First-principles data

Compound  Symmetry  Case  Functional  Remark  Result  observed
MgZnO2  P3m1  +1% biaxial strain in the (0001) plane  PBE  -  unit cell dimension a 3.333 Å; cell parameter along the c axis 5.152 Å; calculated density 4.077 g cm⁻³; average nearest-neighbor distance ⟨d_NN⟩ 2.003 Å; shortest Mg–neighbor distance in the first coordination shell 1.995 Å; longest Mg–neighbour distance in the first coordination sphere 2.009 Å  -
ordered SbAl₀.₅Ga₀.₅N₂  Pm, no. 6  -  PBE  -  average distance from the Sb site to its 4 nearest neighbors 2.358 Å  -
BN  Fmm2, no. 42  +1.2% uniaxial strain along [100]  LDA  -  m_e* 0.47 m₀  -
trigonal Se  P3₂21, no. 154  -  PBE+D3(BJ)  -  unit cell dimension a 4.057 Å; cell parameter along the c axis 5.133 Å; calculated density 5.378 g cm⁻³; average nearest-neighbor distance ⟨d_NN⟩ 2.442 Å; shortest Se–neighbor distance in the first coordination shell 2.442 Å; longest Se–neighbour distance in the first coordination sphere 2.442 Å  a = 4.36, c = 4.95 Å (gray (hexagonal)), density 4.8 g/cm³ (grey, 298 K)
purple plague (AuAl2)  Fm-3m  +0.5% uniaxial strain along [111]  PBEsol  without LO-TO splitting  highest-frequency Γ mode without LO–TO splitting 264 1/cm  -
ordered Hg₀.₅Mg₀.₅S  P3m1, no. 156  -  PET-OMat-S (machine-learned potential)  -  isotropic shear modulus μ (Hill approximation) 18.15 GPa; Hill-averaged Young's modulus 48.86 GPa; c11 78.43 GPa; c12 45.08 GPa; c13 35.69 GPa; c33 85.94 GPa  -
Pd₂AgBi  Fm3̄m, no. 225  -  PET-OMAD-S (machine-learned potential)  -  bulk modulus K 124 GPa  -
Li₄RuCo₃O₈  R3̄m, no. 166  -  LDA  doubtful: it includes the strain energy of another functional's geometry  E_f -1.8 eV/atom  -
MgCdZnO₃  P3m1, no. 156  +1% biaxial strain in the (11-20) plane  PBEsol  -  frequency of the lowest Γ-point optical mode (negative values denote imaginary frequencies) 98.05 1/cm  -
ordered Hf₀.₂₅Ti₀.₇₅O₂  C222, no. 21  at 4 GPa  PBEsol  doubtful  m_h* (harmonic average over directions) 2.194 m₀  -
Re5As4  I4/m  -  PET-OMAD-S (machine-learned potential)  -  cell volume per atom 17 Å3/atom  -
HfSiO₄  P2₁, no. 4  -  revPBE  -  calculated lowest direct bandgap 4.900 eV  -
SnSi₂  Fm3̄m, no. 225  -  GFN1-xTB (tight binding)  -  cell volume per atom 22 Å3/atom  -
Cs₂NaCoF₆  Fm3̄m, no. 225  -1% uniaxial strain along [111]  PBE  doubtful: the average over energy may be far from the value at the Fermi level itself, and can even change the other way  DOS near E_F (about ±0.2 eV) 0.757 states/eV per atom  -
ordered W₀.₇₅Mo₀.₂₅S₂  Pmm2, no. 25  -  GLLB-SC  doubtful  m_e* 0.65 m₀  -
Y₂TaAsO₈  Cm, no. 8  -  PBE  doubtful  m_h* (harmonic average over directions) 3.201 m₀  -